At the r2SCAN + spin-orbit coupling level, conduction electrons in N2 O3 Zr3 (Cmcm) shows a highest power factor over relaxation time (300 K) of 12 ×10¹⁰ W/(m K² s), a highest power factor over relaxation time (600 K) of 28 ×10¹⁰ W/(m K² s) and a highest power factor over relaxation time (900 K) of 44 ×10¹⁰ W/(m K² s).